* ScTaFe4 in P-6m2, no spin: PBE calculated band gap 0.00 eV